DFT results

Compound  Case  Method  Remark  Quadrupole coupling C_Q of ¹⁷O [MHz]
reduced-density amorphous InGaZnO4 (ρ = 5.24 g cm⁻³)  O atom (bonded to 2 Ga and 1 Zn; 2.72 Å from the defect) at interstitial H (charge +1; as a hydroxyl; nearest metals In at 2.6 Å, In at 2.7 Å, Ga at 3.0 Å, Ga at 3.1 Å and Zn at 3.1 Å)  HSE06 on r2SCAN geometries  such values missed their lab check; a learned potential made the glass  4.87